When Si2H6(ads) → SiH3SiH2(ads) + H(ads) on acetylacetonate-covered Rh(211) (1.7 ligands/nm²) (1.78 nm² cell, acac: acetylacetonate) is calculated with harmonic transition-state theory on rev-vdW-DF2 (remark: this method missed its lab check on clean surfaces' barriers; it may split as it lands; only an estimate, as no saddle converged), the log10 of the forward rate coefficient in s⁻¹ at 200 °C is -6.8, the log10 of the forward rate coefficient in s⁻¹ at 300 °C is -3.5 and the log10 of the forward rate coefficient in s⁻¹ at 400 °C is -1.2.
When the reaction Ru(cymene)(chd)* → Ru(chd)* + cymene* on Ru(10-15) (chd: 1,3-cyclohexadiene, cymene: p-cymene) is calculated with harmonic transition-state theory on rev-vdW-DF2 (remark: this method missed its lab check on barriers; an adsorbate's ring lies on the surface, and has nearly left its metal; the barrier may be too low, as DFT didn't follow the whole path), the log10 of the forward rate coefficient in s⁻¹ at 200 °C is 6.1, the log10 of the forward rate coefficient in s⁻¹ at 300 °C is 7.2 and the log10 of the forward rate coefficient in s⁻¹ at 400 °C is 8.1.
We ran harmonic transition-state theory on rev-vdW-DF2 on *CH3OH → *CH3O + *H over Ir(100) (remark: this method missed its lab check on barriers) and found that its log10 of the forward rate coefficient in s⁻¹ at 200 °C is 9.1, its log10 of the forward rate coefficient in s⁻¹ at 300 °C is 9.7, its log10 of the forward rate coefficient in s⁻¹ at 400 °C is 10.1, its 300 °C reverse rate constant per site at unit coverages, log10(k/s⁻¹) is 5.3 and its log₁₀ of the surface reaction probability per collision from the gas phase at 300 °C is -0.5.
When N2H4* → 2 NH2* on (CH3)3CN-precovered Mo(321) (3.0 (CH3)3CN/nm²) (in-plane cell area 1.67 nm²) is calculated with harmonic transition-state theory on RPBE//rev-vdW-DF2 (remark: the layer has a lower arrangement that the search missed; the layer rearranges into a higher form than its reference, and a lower one may exist; the search may have missed a lower arrangement of the layer), the log10 of the forward rate coefficient in s⁻¹ at 200 °C is 9.8, the log10 of the forward rate coefficient in s⁻¹ at 300 °C is 10.5, the log10 of the forward rate coefficient in s⁻¹ at 400 °C is 11.0 and the 300 °C reverse rate constant per site at unit coverages, log10(k/s⁻¹) is -20.1.